Computed values

- the reaction Rh(Me-amd)(CO)2* → Rh(CH3NC(CH3)NCH2)(CO)2* + H* on Rh(111) precovered with 11.4 Al per nm², 1.57 nm² cell, Me-amd: N,N'-dimethylacetamidinate: harmonic transition-state theory on RPBE//rev-vdW-DF2 (remark: the layer has a lower arrangement that the search missed; the surface itself rearranges; the search may have missed a lower arrangement of the layer; may be too fast, as any rise to the separated fragments isn't counted) log₁₀ of the surface reaction probability per collision from the gas phase at 300 °C -0.1